| Formula | Space group | Method | Remark | Electron effective mass [m0] |
|---|---|---|---|---|
| Ga3BP3Sb | Amm2, No. 38 | PBEsol | doubtful | 0.26 |
| Pb4HgS3Se2 | R3m, No. 160 | LAK | doubtful | 0.27 |
| La2TeSeO6F2 | P1 | PBEsol | doubtful | 1.89 |
| Fr2NaInF6 | Fm-3m, No. 225 | mTASK | - | 0.79 |
| Sc2HfO5 | C2/c, No. 15 | r2SCAN+D3(BJ)-ATM | doubtful | 1.78 |
| CsGeSbI6 | P312, No. 149 | PBEsol | - | 0.52 |
| AgZnSO4F | C2/c, No. 15 | PBEsol+D3 | - | 0.43 |
| NaAlAsH | P63mc | PBEsol | - | 0.33 |